the reaction MoCp(CO)2(NO)* → Mo(CO)2(NO)* + (Cp)* on Mo(110) was studied in rev-vdW-DF2 (remark: it probably has a faster way to split; DFT didn't follow the whole path), where its TS Mo···C distance (bond cleavage) equals 2.32 Å, its magnitude of the TS imaginary frequency with the slab atoms held fixed equals 48 cm^-1, its net Bader charge of the adsorbate at the transition state equals -2.87 e and its zero-point energy contribution to the forward activation barrier equals -0.12 eV.
boron at the coincidence-lattice interface of rhodium (111) with the (0001) face of β-phase Si3N4 (one solute atom per 1.56 nm², matched at 25:3 surface cells, rotated by 30°, Si3N4 strained by 2% and 2%) was studied in RPBE (remark: not checked against measurements; an idealized interface, with no sites tried inside the Si3N4), where its E_seg at the most stable segregation site, relative to an interstitial site in bulk Rh (negative if bound) equals -0.80 eV.
Within scalar-relativistic LDA, an isolated system of one neutral gallium atom and one neutral palladium atom (lowest electronic state found, relative to the separate atoms) (remark: not checked against measurements) is found to have an interaction energy at a separation of 0.7 Å of 638.9 eV, an interaction energy at a separation of 0.8 Å of 387.2 eV, an interaction energy at a separation of 0.9 Å of 241.8 eV, an interaction energy at a separation of 1 Å of 152.3 eV, an interaction energy at a separation of 1.1 Å of 95.18 eV and an interaction energy at a separation of 1.2 Å of 57.97 eV.
perovskite SrTiO3 with 1 Al_Ti and 1 Ta_Ti substitutions in 8 formula units (lowest arrangement found, stress-free, space group Pm, pseudocubic axes a ≤ b ≤ c) was studied in LDA (remark: not checked against measurements; the cell is polar, so this may be a frozen ferroelectric's response; omits the quantum motion that keeps real SrTiO3 non-polar; includes local shifts around the defects), where its ionic polarisation (point-charge model, formal valences) equals 3.5 μC cm⁻².
Sn on Sb's site at the intrinsic stacking fault on (111) in cubic aluminium antimonide (AlSb) [#216] (charge -1) was studied in r2SCAN (VASP) (remark: not checked against measurements; uncertain by about 0.005 eV from the potential step across the fault), where its dopant segregation energy at the site closest to the fault plane, taken from the side of the polar fault with the lower dopant energy, negative values meaning segregation is favored equals 0.009 eV and its minimum segregation energy over sites near the planar fault, for the side of the polar fault on which the defect has the lower energy, negative if bound to the fault equals 0.005 eV.
aq. H2O2 oxidation of Ge(SiH3)F2-SiH3 (Ge-Si bond, SiGe cluster model) (3 further explicit waters, etchant at 1 mol/L, multistep oxidation) was studied in r2SCAN-D4/SMD//B3LYP-D4 (remark: this method missed its lab check; the change with temperature is unreliable; ωB97M-V's barriers for Ge and SiGe are far above those from measured etch rates), where its log10 of the Eyring rate constant per bond (s⁻¹) at 80 °C and 1 M etchant equals 4.1.
the reaction NiCl2* + SiI3* → NiCl* + SiClI3* on the Ni/Si-terminated NiSi(111) surface was studied in r2SCAN+rVV10//rev-vdW-DF2 (remark: the same calculation in rev-vdW-DF2 missed its lab check; further bonds break past the saddle; the top lies below the separated reactants or products), where its activation barrier with respect to the separately adsorbed reactants equals 0.42 eV.
Within LAK on r2SCAN geometries, an O atom (bonded to 3 In and 1 Ga; 3.85 Å from the defect) at interstitial H (charge -1; as H on metal; nearest metals Ga at 1.5 Å, Ga at 3.0 Å, In at 3.0 Å, Ga at 3.1 Å and Ga at 3.2 Å) in amorphous In-Ga oxide (In:Ga = 3:1) (remark: such values missed their lab check; a learned potential made the glass; usually not the lowest form at this charge) is found to have a ¹⁷O C_Q of -2.01 MHz.
Within r2SCAN, an O atom (bonded to 1 Ga and 3 Zn; 3.47 Å from the defect) at interstitial H (charge -1; as a hydroxyl; nearest metals Ga at 2.4 Å, Zn at 2.5 Å, Zn at 2.5 Å, Zn at 2.6 Å and Zn at 3.0 Å) in a-Ga-Zn-O (cation ratio Ga:Zn = 1:2) (remark: not checked against measurements; a learned potential made the glass; it may ionize in a larger cell; metals trap two of the electrons, and in HSE06 such forms are almost never as stable as charge +1; without the cell's charged background, about 0.2 eV higher per unit of positive charge; with the core hole its sign may differ) is found to have an initial-state O 1s core-level binding energy shift relative to the O average in the defect-free film of 0.22 eV and an initial-state ΔBE(O 1s) vs. the same atom without the defect of -0.03 eV.
orthorhombic Ni3Sn2 [#62] (r2SCAN structure, axes b < a < c) was studied in LAK + Boltzmann transport with a constant mean free path (remark: the same calculation in r2SCAN missed its lab check), where its nH(295 K) from the magnitude of the mean Hall coefficient equals 5.36 ×10²² cm⁻³ and its μH/λ at 295 K (mean free path λ in nm) equals 0.798 cm²/Vs.
The band of the torsion of OH bonded to Hf (the lower in wavenumber of 2 such; one mode per cell) on OH-terminated amorphous HfO2 (6.7 OH nm⁻²) (1.2 nm² cell) was studied in r2SCAN+rVV10 (remark: such values missed their lab check in r2SCAN+rVV10; one small patch, and a learned potential made the glass; less sure, as it couples to atoms that were held), where its harmonic vibrational wavenumber ν̃ equals 382 cm^-1.
Within r2SCAN+rVV10 on rescaled rev-vdW-DF2 geometries, the RuAl(100) slab with one Si atom substituted at the Ru site 4.3 Å below its Al-terminated surface (remark: the same calculation in rev-vdW-DF2 missed its lab check on pure metals) is found to have a substitution energy of Si for Ru relative to bulk Si and bulk Ru of 0.62 eV.
Within r2SCAN+rVV10, SiMeCl3 adsorbed on bare α-Al2O3(0001) (coverage 0.73 per nm², intact) (remark: not checked against measurements; at best metastable, as a reacted form is lower in r2SCAN+rVV10) is found to have a binding energy to the surface (negative if bound) of -0.92 eV.
the reaction Al(CH3)3* → Al(CH3)2* + CH3* on Al/Co-terminated CoAl(110) precovered with 14.3 Al per nm² (0.91 nm² cell) was studied in RPBE//rev-vdW-DF2 (remark: no saddle, as the path falls straight to the products; DFT didn't follow the whole path; the top lies below the separated reactants or products), where its apparent activation energy along the proposed path, relative to the reactant in the gas phase equals -0.74 eV.
Within PBE0-D3(BJ)//ωB97X-D3(BJ), the gas-phase dissociation Cu(acac)(N2) → Cu(N2) + acac (acac: acetylacetonato) (remark: not checked against measurements; a ligand is only loosely held, with no true bond) is found to have a 0 K bond dissociation energy of 4.05 eV.
The boron interstitial in zincblende indium monophosphide [#216] (in the lowest form on its migration path) was studied in PBEsol (remark: a rival form or path lies close; the same calculation in r2SCAN missed its lab check), where its algebraically smallest eigenvalue of Pij, the elastic dipole tensor, in the +1 charge state with EF at the valence-band edge (positive if the crystal expands) equals 5.7 eV, its middle eigenvalue of the elastic dipole tensor, charge state +1, EF at the valence band maximum (positive for lattice expansion) equals 5.7 eV and its elastic dipole tensor, max. principal value (q = +1, EF at VBM, > 0 for expansion) equals 9.0 eV.
Within HSE06, germanium replacing silicon neighboring carbon replacing oxygen in quartz (silicon(IV) oxide) [#154] (charge -1, spin 1/2, about C1 symmetry, nucleus: Ge with 3 O at 1.78 Å and 1 C at 1.82 Å, part of the defect, 1.82 Å from the atom with the most spin) is found to have a germanium-73 quadrupole coupling constant (QCC) of 76.2 MHz, an EFG asymmetry (Vxx − Vyy)/Vzz of 0.22, an integrated spin magnetization in the atom's Voronoi volume of 0.034 electrons, a s contribution to the site's PAW-sphere spin magnetisation of -0.008 electrons, a net p-electron spin within the atom's projector augmented-wave sphere of 0.004 electrons and a d contribution to the site's PAW-sphere spin magnetisation of 0.016 electrons.
Within r2SCAN + Boltzmann transport with a constant mean free path, LiPt7 [Fm-3m] (r2SCAN structure) (remark: not checked against measurements) is found to have a [ρ(B) − ρ(0)]/ρ(0) (orbital, B ⊥ J, mean of three axes, Bλ = 100 T nm) of 4.4 %, a [ρ(B) − ρ(0)]/ρ(0) (orbital, B ⊥ J, mean of three axes, Bλ = 1000 T nm) of 66 %, a three-axis-averaged longitudinal orbital magnetoresistance at Bλ = 100 T·nm of 3.1 % and a three-axis-averaged longitudinal orbital magnetoresistance at Bλ = 1000 T·nm of 43 %.
Within r2SCAN, the H interstitial near the interface between HfO2/SiO2 and Si0.75Ge0.25(001) strained to Si (1.6 Å into the amorphous SiO2 from interface 1, the upper (001) face of Si0.75Ge0.25 against SiO2, bonded to 1 O at charge +1, bonded to 1 Si at charge -1, Fermi level at the VBM of Si0.75Ge0.25, against H2 molecules) (remark: one site in one model; a lower state of another sort isn't counted; not checked against measurements) is found to have an E_f (q = 0) of 2.32 eV.
Within r2SCAN, magnesium replacing copper in cubic red copper oxide (Cu2O) [#224] (in its lowest form at each charge) (remark: not checked against measurements) is found to have a (1+/0) defect level above the top of the valence band of 0.59 eV, a linear pressure coefficient of ε(+1/0) − E_VBM of 10 meV/GPa and a pressure coefficient of EC − ε(+1/0) of 8 meV/GPa.
the reconstructed clean β-Ga2O3(010) surface after adsorption of 15.3 HF molecules per nm² (1.37 nm² cell) was studied in r2SCAN+rVV10 (remark: a rebuilt layer, which a real surface needn't reach), where its pre-modification mean Bader charge, lifted surface Ga bonded to 4 added F equals 1.93 e, its Bader charge after modification (mean), lifted surface Ga bonded to 4 added F equals 2.13 e, its mean interatomic distance r(Ga–O) in the unmodified structure for back bonds that remain intact when surface Ga binds 4 added F and is lifted equals 1.869 Å and its avg. Ga–O backbond length, post-modification (intact bonds only, raised surface Ga with 4 added F attached) equals 1.864 Å.
Within rev-vdW-DF2, the reaction Al(N(CH3)2)Cl2* → AlCl2* + N(CH3)2* on Al/Ni-terminated NiAl(110) is found to have a TS Al···N distance (bond cleavage) of 3.26 Å, a magnitude of the TS imaginary frequency with the slab atoms held fixed of 64 cm^-1, a net Bader charge of the adsorbate at the transition state of -0.37 e and a zero-point energy contribution to the forward activation barrier of -0.06 eV.
gaseous RuF2(CO)⁻ (doublet, anion of: carbonyldifluororuthenium) was studied in ωB97X-D3(BJ), where its zero-point energy equals 0.311 eV, its lowest harmonic vibrational frequency equals 104 cm^-1 and its highest normal-mode frequency (harmonic) equals 1957 cm^-1.
Within optB88-vdW//rev-vdW-DF2, the reaction H2O* + O* → 2 OH* on Al-terminated Al3Ti(110) (remark: not checked against measurements) is found to have a ΔE_rxn (species adsorbed separately) of -0.19 eV.
Within HSE06-D3(BJ)//r2SCAN+rVV10, the reaction GeH4(g) → GeH3* + H* (dissociative adsorption) at the two atoms of one dimer (bare Si and bare Si) on clean Si0.75Ge0.25(001)-(2×1) surface, pseudomorphically strained to Si (−1.0% strain) (2.36 nm² cell) (remark: r2SCAN+rVV10 missed its lab check on barriers; one random arrangement of the alloy) is found to have a ΔE‡ (from the adsorbed state) of 0.36 eV, a TS energy vs. separated reactants of -0.14 eV and a barrier for the reverse reaction of 2.26 eV.
Within r2SCAN ΔSCF on r2SCAN+rVV10 geometries, a C atom (in C3H9Si; bonded to 3 H and Si; one of 3 alike) of the adsorbed product of the step O-H* + SiMe3(NMe2) → O-SiMe3* + HNMe2 on silicon (100) surface (2×1) whose dimers each carry one hydrogen atom and one OH group, with all the groups on the same side of the row (coverage 0.85 per nm²) (remark: not checked against measurements; the product may have lower forms) is found to have a C 1s BE shift referenced to C attached to 3 H and one Si in TMSDMA vapor of -1.10 eV, a C 1s core-electron binding-energy shift excluding final-state relaxation, relative to C coordinated by 3 H and Si in gas-phase SiMe₃(NMe₂) of 0.09 eV and a ΔBE_FS(C 1s) (final-state term, vs C bonded to 3 H and Si in gas-phase Me3SiNMe2) of -1.19 eV.
a Pt adatom on Al(111) was studied in transition-state theory on PBEsol with r2SCAN+rVV10's prefactor (remark: the same calculation in r2SCAN+rVV10 missed its lab check on barriers; the prefactor is assumed, and may be tenfold off), where its rate constant kex(25 °C) per path for exchange with a surface atom equals 150000 s⁻¹, its rate constant kex(100 °C) per path for exchange with a surface atom equals 4.2e+06 s⁻¹, its rate constant kex(250 °C) per path for exchange with a surface atom equals 1.9e+08 s⁻¹ and its rate constant kex(400 °C) per path for exchange with a surface atom equals 1.6e+09 s⁻¹.
Within ωB97X-D3(BJ), the gas-phase oxidative-addition pathway from Rh(CH2CHCH2)(CO)2 + Si2H6 to Rh(CH2CHCH2)(SiH3)2(CO)2 is found to have a distance between the formerly bonded Si atoms in the product of 2.93 Å, a Mayer index of the scissile Si–Si bond after cleavage, in the product of 0.17, a Rh-Si distance (shorter new bond in the product) of 2.37 Å, a Rh-Si Mayer bond order (shorter new bond in the product) of 0.78, a Rh-Si distance (longer new bond in the product) of 2.38 Å and a Rh-Si Mayer bond order (longer new bond in the product) of 0.77.
InGaZnO4 (space group R3m) doped with 1.4×10²¹ cm⁻³ Zr on 11.1% of the Ga sites (crystal with Ga and Zn in separate layers, periodic array of neutral dopants, at the undoped r2SCAN lattice, no spin-orbit coupling) was studied in HSE06 on r2SCAN geometries (remark: this method missed its lab check), where its computed bandgap shift of the undoped host with the same number of added electrons and a uniform compensating background equals -0.130 eV, its optical band gap widening (undoped host, same electron concentration, jellium background) equals 1.257 eV, its electron effective mass from the plasma frequency (undoped host in jellium, same n) equals 0.443 m₀ and its unscreened plasma energy ħω_p of the undoped host at the same electron density in jellium equals 2.06 eV.
CH2C(ads) → CH2(ads) + C(ads) on Ir(111) was studied in harmonic transition-state theory on r2SCAN+rVV10//rev-vdW-DF2 (remark: the same calculation in rev-vdW-DF2 missed its lab check on barriers; further bonds break past the saddle), where its log10 of the rate constant of the forward reaction in s⁻¹ at 200 °C equals -6.5, its log10 of the rate constant of the forward reaction in s⁻¹ at 300 °C equals -3.1, its log10 of the rate constant of the forward reaction in s⁻¹ at 400 °C equals -0.6 and its log10(k_rev/s⁻¹) at 300 °C, per site at unit coverages equals 1.7.
zinc blende Al0.75Sc0.25N with Zn on 6.25% of the cation sites and compensating vacancies on 2.08% of the N sites (stress-free, one quasi-random Al33Sc12Zn3N47 cell) was studied in LDA (remark: not checked against measurements), where its unit-cell edge length a equals 4.464 Å.
A Cl atom (in Cl2MoO; bonded to Mo) of the adsorbed product of the step MoO2Cl2 → MoOCl2* + O* on uncovered (0001) face of cobalt (coverage 1.19 per nm²) was studied in RPBE ΔSCF on r2SCAN+rVV10 geometries (remark: its lab check passed, but had no case like this; the product may have lower forms), where its Cl 2p3/2 core-level binding energy relative to EF (calibrated against one experimental peak) equals 198.25 eV.